Calculations on gas-phase MoOCl₄ + CH₃C(O)OH ⟶ MoO(CH₃C(O)O)Cl₃ + HCl with PBE0-D3(BJ)//ωB97X-D3(BJ) (remark: the same calculation in ωB97M-V missed its lab check on transition metals' reaction enthalpies) yield a reaction enthalpy ΔH_r (298 K) of -1.7 kJ/mol.

With DFT (PBEsol), we obtain for F diffusion along the Σ3 (111)[1-10] symmetric tilt grain boundary in fcc Rh (remark: the same calculation in r2SCAN missed its lab check) a migration energy of the F–vacancy pair on Rh sites along [11̄0] of 1.89 eV, a migration energy of the F–vacancy pair on Rh sites along [112̄] of 1.89 eV, a fluorine interstitial migration energy in the [11̄0] direction of 0.76 eV and a fluorine interstitial migration energy in the [112̄] direction of 0.76 eV.

With r²SCAN+rVV10//rev-vdW-DF2, we obtain for MoOCl₄ adsorbed on Al-precovered Mo(321) with 5.4 Al atoms per nm² (1.11 nm² surface supercell) (remark: the same calculation in rev-vdW-DF2 missed its lab check on clean surfaces; an adsorbed state may be short-lived; it may split as it lands) an adsorbate binding energy (negative = attractive) of -5.61 eV and a ΔΔE_ads vs. clean surface (positive = weaker binding) of 1.98 eV.

With TASK, we obtain for a C vacancy with added 3 H near the interface of nitrided SiO2 on the polar faces of 4H-SiC (interface 1 of nitrided SiO₂ on Si-face 4H-SiC (0001), 3.8 Å into the 4H-SiC) (remark: one site in one model; the same calculation in HSE06 missed its lab check) a (+1/0) charge transition level above the VBM of 4H-SiC of 1.89 eV and a (0/-1) charge transition level above the VBM of 4H-SiC of 2.28 eV.

Calculations on the metal atom (of those within 4 Å) whose 1s level changes most at interstitial H (charge +1) in a-InGaZnO (In:Ga:Zn = 10:1:1) with HSE06 on r²SCAN geometries (remark: such values missed their lab check, which had only other elements; a learned potential made the glass; some sites aren't minima in HSE06; some sites include a lasting rearrangement of the glass) yield a ¹¹⁵In C_Q magnitude (mean of 22 In sites) of 193 MHz, an unsigned quadrupolar coupling C_Q of the ¹¹⁵In nucleus, lowest value among 22 sites where the species is In of 62 MHz, a highest absolute value of C_Q(¹¹⁵In) across 22 sites occupied by indium of 301 MHz, a 1σ variation over 22 In sites in the unsigned ¹¹⁵In NMR quadrupolar coupling C_Q of 70 MHz, a mean magnitude of the ¹¹⁵In quadrupolar coupling constant C_Q over the 8 sites coordinated by 5 O of 215 MHz and a mean magnitude of the ¹¹⁵In quadrupolar coupling constant C_Q over the 13 sites coordinated by 6 O of 177 MHz.

With HSE06 on r²SCAN geometries, we obtain for a Ga atom (with a share of the trapped electrons; neighbours O at 1.92, 1.92 and 1.98 Å; nearest metal Zn at 2.62 Å; 3.78 Å from the defect) at an O vacancy holding one H (charge -1; as H on metal; the missing O was bonded to 4 Zn; nearest metals Zn at 1.7 Å, Zn at 2.0 Å, Zn at 2.3 Å, Zn at 2.7 Å and Zn at 3.3 Å) in amorphous GaZnO_x (Ga/Zn = 1/2) (remark: such values missed their lab check; a learned potential made the glass; it may ionize in a larger cell; metals trap two of the electrons, and in HSE06 such forms are almost never as stable as charge +1; includes a lasting rearrangement of the glass) a NQCC C_Q for Ga-71 of -23.3 MHz and an electric field gradient asymmetry parameter of 0.61.

With LDA + Kubo-Greenwood on PBEsol geometries, we obtain for a random distribution of Pt on the Ru sublattice of Al1 Ru1 [#221] (c = 2.8/100 per lattice site, or 6% relative to Ru sites only, static ions, directional average) a residual (zero-temperature) resistivity of 4.1 micro-ohm cm and a concentration-normalised residual resistivity of the defects of 1.4 μΩ cm per % of sites.

Calculations on Bi_3/1T-SnS₂ (monolayer) (before reaction with the surface) with rev-vdW-DF2 (remark: the same calculation in r2SCAN+rVV10 missed its lab check) yield a ΔE(upright or heaped − flat-lying) of 0.91 eV.

Calculations on Pca2₁ HfO₂:N (3.12% anion-site substitution, 1.56% of O sites vacant for charge compensation) ((001) film under 0% biaxial epitaxial strain, Hf₃₂O₆₁N₂ cell) with r²SCAN+rVV10 (remark: not checked against measurements) yield a calculated band gap (counting any defect levels) of 3.82 eV.

Calculations on Ga-doped polar orthorhombic ZrO₂ (Pca2₁) with Ga on 6.25% of cation sites and charge-compensating vacancies on 1.56% of O sites ((001) film, -2% biaxial strain, Zr₃₀Ga₂O₆₃ SQS cell, homogeneous polarization switching via the tetragonal phase) with r²SCAN+rVV10 yield a volume per cation site (TS) of 32.88 Å3 and a calculated band gap (at the transition state) of 4.00 eV.

With HSE06 hybrid DFT, we obtain for an interstitial O defect in the near-interface region of a HfO₂/SiO₂/Si₀.₅Ge₀.₅(001) stack with the Si₀.₅Ge₀.₅ strained to match Si (0.1 Å into the amorphous SiO₂ from interface 1, the upper (001) face of Si₀.₅Ge₀.₅, bound to 2 silicon atoms in charge 0 and 2 in charge -2) (remark: one site in one model; one charge is only metastable; the defect moves or rebonds away from this site; not converged with the cell's size; this method missed its lab check; includes rebonding) a vertical trap level above E_V of Si₀.₅Ge₀.₅, charge state -1 → 0 of 0.42 eV, an energy gained by relaxing the defect in charge state 0 from the geometry of charge state -1 of 1.45 eV and a configuration-coordinate difference ΔQ between the 0 and -1 charge states of 19.8 amu^½ Å.

Calculations on Sc-doped polar orthorhombic Hf₀.₂₅Zr₀.₇₅O₂ (Pca2₁) with Sc on 6.25% of cation sites and charge-compensating vacancies on 1.56% of O sites (zero stress, one Zr₂₃Hf₇Sc₂O₆₃ SQS supercell, coherent switching, oxygen moving across the cation planes, Pbcm pathway) with r²SCAN+rVV10 yield a mean anion displacement between the two polarization states, relative to the cations of 0.706 Å and an average dynamical charge per anion along the switching path of -2.01 e.

Calculations on an O atom (neighbours In at 2.08 Å (which has 6 O), In at 2.11 Å (6 O), In at 2.14 Å (5 O), In at 2.32 Å (6 O)) in amorphous InGaO_x (In/Ga = 2/1) (defect-free, melt-quenched sample 2, broadened by 1 eV, energy scale aligned to the experimental peak of ZnO) with r²SCAN with a full core hole (remark: not checked against measurements; a learned potential made the glass) yield an O K-edge σ_abs at peak 1 of 3 of 1.04 Mb, an oxygen K-edge photoabsorption cross section at peak 2 of 3 of 0.74 Mb and an O K-edge XANES intensity at the top of peak 3 of 3 (as a cross section) of 0.86 Mb.

Calculations on antimony incorporated on the aluminum sublattice in rhombohedral LaAlO₃ [#167] (total magnetic moment 0 μB for q = +2 and 1 μB for q = +1) with DD-r²SCAN (remark: one charge is never the lowest (negative U); from an extrapolated curve; such barriers missed their lab check, and real ones can be far lower) yield a classical electron capture barrier at charge +2 from the configuration coordinate diagram of 0.19 eV, an activation barrier for capture of an electron at charge +2, Marcus model of 0.18 eV and a Marcus-theory energy barrier to hole capture, initial charge +1 of 2.15 eV.

With rev-vdW-DF2, we obtain for the reaction SiH2I2* → SiHI2* + H* on Si-terminated PtSi(011) (axes b < a < c) precovered with 3.8 CH3 per nm² (1.58 nm² surface supercell) (remark: not checked against measurements) a reaction energy at infinite separation of the adsorbed species of -1.37 eV.

With PBEsol on rescaled r²SCAN geometries, we obtain for the Mn_Cu–Ti_Cu defect pair in Cu [#225] (supercell, N_sites = 108) (remark: the same calculation in r2SCAN missed its lab check on indium's pairs in Cu and Ag) a binding energy E_b in the most energetically favorable arrangement identified (positive values indicate attraction) of 0.044 eV.